## Al2TiLaO6 [P-3m1, trigonal]
PBEsol+DMFT results
maximum long-time d-shell magnetic moment in the paramagnetic phase: 0.986 μB
largest instantaneous d-electron local moment: 1.309 μB

## Al5Co4Ta [P4/mmm, tetragonal], ε_biax = +1% in the (001) plane
PBEsol+DMFT results
maximum long-time d-shell magnetic moment in the paramagnetic phase: 0.201 μB
largest instantaneous d-electron local moment: 1.330 μB
mass enhancement factor: 1.362

## Co7Ir [Fm-3m, cubic]
PBEsol+DMFT results
maximum long-time d-shell magnetic moment in the paramagnetic phase: 0.991 μB
largest instantaneous d-electron local moment: 1.688 μB
mass enhancement factor: 2.215

## FeCuGa2 [P4/mmm], +2.4% uniaxial strain along [001], other dimensions held
PBEsol+DMFT results
maximum long-time d-shell magnetic moment in the paramagnetic phase: 1.201 μB
largest instantaneous d-electron local moment: 1.978 μB
mass enhancement factor: 3.096

## NbS [I4_1md, tetragonal]
PBEsol+DMFT results
maximum long-time d-shell magnetic moment in the paramagnetic phase: 0.083 μB
largest instantaneous d-electron local moment: 1.708 μB
mass enhancement factor: 1.108

## LaNbB4 [P6/mmm]
PBEsol+DMFT results
maximum long-time d-shell magnetic moment in the paramagnetic phase: 0.000 μB
largest instantaneous d-electron local moment: 1.666 μB
mass enhancement factor: 1.030

## MnCrO2F2 [Cmmm, orthorhombic]
PBEsol+DMFT results
maximum long-time d-shell magnetic moment in the paramagnetic phase: 3.936 μB
largest instantaneous d-electron local moment: 3.997 μB

## SnVMoS6 [P3m1], at 1 GPa
PBEsol+DMFT results
maximum long-time d-shell magnetic moment in the paramagnetic phase: 0.731 μB
largest instantaneous d-electron local moment: 1.889 μB
mass enhancement factor: 1.599

## Ni3PtCu [R3m], at 2.5 GPa
PBEsol+DMFT results
maximum long-time d-shell magnetic moment in the paramagnetic phase: 0.416 μB
largest instantaneous d-electron local moment: 1.049 μB
mass enhancement factor: 2.324

## VTe3 [Cmcm, orthorhombic], under an applied pressure of 2 GPa
PBEsol+DMFT results
maximum long-time d-shell magnetic moment in the paramagnetic phase: 0.260 μB
largest instantaneous d-electron local moment: 1.935 μB
mass enhancement factor: 1.206

## CuNi4Pt3 [I4/mmm, tetragonal], under an applied pressure of 15 GPa
PBEsol+DMFT results
maximum long-time d-shell magnetic moment in the paramagnetic phase: 0.267 μB
largest instantaneous d-electron local moment: 1.040 μB
mass enhancement factor: 1.617

## Ca2PtNi3 [R-3m]
PBEsol+DMFT results
maximum long-time d-shell magnetic moment in the paramagnetic phase: 0.134 μB
largest instantaneous d-electron local moment: 0.962 μB
mass enhancement factor: 1.539

## InCoGe [P4/nmm, tetragonal]
PBEsol+DMFT results
maximum long-time d-shell magnetic moment in the paramagnetic phase: 0.350 μB
largest instantaneous d-electron local moment: 1.389 μB
mass enhancement factor: 1.628

## PbMoSe4 [P-1]
PBEsol+DMFT results
maximum long-time d-shell magnetic moment in the paramagnetic phase: 0.129 μB
largest instantaneous d-electron local moment: 1.754 μB
mass enhancement factor: 1.151

## GaCo4Mn3 [P4/mmm, tetragonal]
PBEsol+DMFT results
maximum long-time d-shell magnetic moment in the paramagnetic phase: 3.311 μB
largest instantaneous d-electron local moment: 3.522 μB

## NiPt2CoFe2 [P4mm, tetragonal]
PBEsol+DMFT results
maximum long-time d-shell magnetic moment in the paramagnetic phase: 2.617 μB
largest instantaneous d-electron local moment: 2.838 μB

## Nb2Cu3S8 [P-3m1, trigonal], with the lattice vectors of Pd3Nb2S8
PBEsol+DMFT results
maximum long-time d-shell magnetic moment in the paramagnetic phase: 0.072 μB
largest instantaneous d-electron local moment: 0.473 μB
mass enhancement factor: 1.034

## Ni2Au [P-3m1]
PBEsol+DMFT results
maximum long-time d-shell magnetic moment in the paramagnetic phase: 0.431 μB
largest instantaneous d-electron local moment: 1.035 μB
mass enhancement factor: 3.008

## CrWSi3C5 [P3m1, trigonal]
PBEsol+DMFT results
maximum long-time d-shell magnetic moment in the paramagnetic phase: 1.357 μB
largest instantaneous d-electron local moment: 2.259 μB
mass enhancement factor: 3.119

## NiCoMn2 [Cmmm, orthorhombic]
PBEsol+DMFT results
maximum long-time d-shell magnetic moment in the paramagnetic phase: 1.525 μB
largest instantaneous d-electron local moment: 2.481 μB
mass enhancement factor: 2.723

## FeCuCaGe2 [I-4m2, tetragonal]
PBEsol+DMFT results
remark: not the ground state
maximum long-time d-shell magnetic moment in the paramagnetic phase: 1.447 μB
largest instantaneous d-electron local moment: 2.123 μB
mass enhancement factor: 2.876

## Mn2AgSbTe4 [I-42m, tetragonal], with the lattice vectors of AgCu2SbTe4
PBEsol+DMFT results
maximum long-time d-shell magnetic moment in the paramagnetic phase: 4.687 μB
largest instantaneous d-electron local moment: 4.722 μB

## Ni4MnCo [Pm, monoclinic]
PBEsol+DMFT results
maximum long-time d-shell magnetic moment in the paramagnetic phase: 3.095 μB
largest instantaneous d-electron local moment: 3.366 μB

## MnP-type PdGe [Pnma, orthorhombic], under an applied pressure of 7.5 GPa
PBEsol+DMFT results
maximum long-time d-shell magnetic moment in the paramagnetic phase: 0.024 μB
largest instantaneous d-electron local moment: 0.779 μB
mass enhancement factor: 1.014

## Sn2Cu3NiCo2 [Pm, monoclinic], under uniaxial strain of +1% in the [001] direction
PBEsol+DMFT results
maximum long-time d-shell magnetic moment in the paramagnetic phase: 0.631 μB
largest instantaneous d-electron local moment: 1.496 μB
mass enhancement factor: 1.748

## IrRuO4 [Cmmm, orthorhombic], under uniaxial strain of +3% in the [010] direction
PBEsol+DMFT results
maximum long-time d-shell magnetic moment in the paramagnetic phase: 0.418 μB
largest instantaneous d-electron local moment: 1.530 μB
mass enhancement factor: 1.301

## Fe3Mn8Nb [P3m1, trigonal]
PBEsol+DMFT results
maximum long-time d-shell magnetic moment in the paramagnetic phase: 1.141 μB
largest instantaneous d-electron local moment: 2.152 μB
mass enhancement factor: 1.831

## Ti3WAl2 [P4/mmm]
PBEsol+DMFT results
maximum long-time d-shell magnetic moment in the paramagnetic phase: 0.269 μB
largest instantaneous d-electron local moment: 1.676 μB
mass enhancement factor: 1.188

## GaMn2Ta [P4/mmm, tetragonal], ε_biax = +3.6% in the (001) plane
PBEsol+DMFT results
maximum long-time d-shell magnetic moment in the paramagnetic phase: 1.029 μB
largest instantaneous d-electron local moment: 2.139 μB
mass enhancement factor: 2.317

## ordered Hf0.5Ti0.5ZrO [P1, triclinic]
PBEsol+DMFT results
maximum long-time d-shell magnetic moment in the paramagnetic phase: 0.079 μB
largest instantaneous d-electron local moment: 1.513 μB
mass enhancement factor: 1.073

## TaTi3C3 [Cmcm, orthorhombic]
PBEsol+DMFT results
maximum long-time d-shell magnetic moment in the paramagnetic phase: 0.032 μB
largest instantaneous d-electron local moment: 1.525 μB
mass enhancement factor: 1.051

## Cr4CP3 [C2], at 12 GPa
PBEsol+DMFT results
maximum long-time d-shell magnetic moment in the paramagnetic phase: 0.210 μB
largest instantaneous d-electron local moment: 1.891 μB
mass enhancement factor: 1.251